Simulation summary

Q: What does r²SCAN give for YFe5 (space group F-43m)?
A: The plasma frequency is 3.30 eV, the Fermi velocity v$_F$ (rms) is 2.11 ×10⁵ m/s, the ρ$_{0λ}$ product is 14.6 ×10⁻¹⁶ Ω m² and the degree of transport spin polarisation is 40 %.

Q: What does r²SCAN give for hexagonal SrPuN$_2$ (space group P6$_3$/mmc)?
A: The EFG V$_{zz}$ (Sr) is -9.26 ×10²¹ V/m², the asymmetry parameter of the electric field gradient at Sr is 0.00, the magnitude of C$_Q$(Sr) is 68.3 MHz, the max. NQR freq. (Sr) is 11.4 MHz, the EFG V$_{zz}$ (N) is 1.27 ×10²¹ V/m² and the asymmetry parameter of the electric field gradient at N is 0.00.

Task: estimate the r²SCAN result for BaCuZnP2 (space group C2/m) (remark: elastically unstable).
Answer: elastic stiffness constant C$_{46}$ -1.6 GPa

Task: estimate the HSE result for Cu7Mn11O24 (space group P1).
Answer: magnitude of the largest Mn magnetic moment within atomic spheres 3.41 μ_B, magnitude of the largest Cu magnetic moment within atomic spheres 0.73 μ_B and magnitude of the largest O magnetic moment within atomic spheres 0.13 μ_B

Q: What does r2SCAN+rVV10 give for orthorhombic KNa$_2$Sn$_2$Cl$_7$ (space group Imm2)?
A: The m$_e$* along a is 0.21 mₑ, the c-axis electron effective mass is 1.0 mₑ and the electron effective mass along b is 13 mₑ.

Q: What does r²SCAN give for rhombohedral Mg$_2$ZnNpO$_6$ (space group R3)?
A: The CBM effective mass is 3.40 mₑ.

Task: estimate the r2SCAN+rVV10 shifted to the HSE06 gap result for trigonal KNaRhCl$_6$ (space group P312).
Answer: static refractive index n(0) 2.04, high-frequency dielectric constant 4.18, n at 589 nm 2.63, zero-frequency electronic birefringence Δn(0) 0.073, birefringence at a wavelength of 589 nm 1.433 and E$_{onset}$ (direct absorption, α = 1/μm) 1.50 eV

Task: estimate the r²SCAN result for hexagonal LaIrAs (space group P6$_3$/mmc).
Answer: absorption cross section per unit volume of a small sphere in water from 400 to 700 nm 18 μm²/μm³ and absorption cross section per unit volume of a small sphere in water from 700 to 1350 nm 7.9 μm²/μm³

Q: What does r2SCAN+rVV10 give for Cs2EuI4 (space group I4/mmm)?
A: The magnetization is 0.22 T.

Q: What does r²SCAN give for tetragonal VCoPt$_6$ (space group P4/mmm)?
A: The V 3d electron count per atom (filled states) is 3.7, the mean energy of the filled vanadium 3d states measured from the Fermi level is -2.49 eV, the Co 3d electron count per atom (filled states) is 7.6, the mean energy of the filled cobalt 3d states measured from the Fermi level is -2.69 eV, the Pt 5d electron count per atom (filled states) is 8.9 and the mean energy of the filled platinum 5d states measured from the Fermi level is -3.80 eV.

Task: estimate the r²SCAN result for cubic Mo$_2$Mn$_{21}$C$_6$ (space group Fm$\bar{3}$m).
Answer: 4d-projected local density of states at the Fermi level per eV per molybdenum atom 0.37, 3d-projected local density of states at the Fermi level per eV per manganese atom 0.48 and 2p-projected local density of states at the Fermi level per eV per carbon atom 0.080

Task: estimate the r2SCAN+rVV10 result for orthorhombic BaSrZnS$_3$ (space group Pnma).
Answer: band gap pressure coefficient -34.3 meV/GPa, computed volumetric deformation potential of the energy gap 1.82 eV, computed volume deformation potential of the minimum direct band gap 1.82 eV and bulk modulus of elasticity 53.0 GPa

Task: estimate the r²SCAN result for the 99Ru Mössbauer spectrum of ScZr3Ru4 (space group R-3m).
Answer: average Mössbauer isomer shift (IS) referenced to ruthenium metal -0.07 mm/s

Q: What does r2SCAN+rVV10 give for monoclinic Ba$_2$SiSe$_5$ (space group Cm)?
A: The d$_{NN}$(Si–Se) is 2.25 Å, the nearest-neighbour spacing d(Se–Se) is 2.37 Å and the d$_{NN}$(Ba–Se) is 3.33 Å.

Task: estimate the r²SCAN result for cubic Y$_2$MnS$_4$ (space group Fd$\bar{3}$m).
Answer: B$_0$ 67 GPa

Task: estimate the r2SCAN shifted to the HSE06 gap result for tetragonal PmZnSbO (space group P4/nmm).
Answer: static refractive index n(0) 3.22, high-frequency dielectric constant 10.4, n at 589 nm 3.74, zero-frequency electronic birefringence Δn(0) 0.148, birefringence at a wavelength of 589 nm 0.317 and E$_{onset}$ (direct absorption, α = 1/μm) 2.55 eV